First-principles data

Crystal & Space group & Case & Method & Result \\
\hline
orthorhombic Ag$_3$AsSe$_4$ & Pmn2$_1$ & - & HSE06 & computed smallest direct gap 0.763 eV \\
trigonal BaRhBiO$_6$(11$\bar{2}$0) surface & P312 & 5.4 Å thick film & LDA & magnetic moment 0.00 μB/atom \\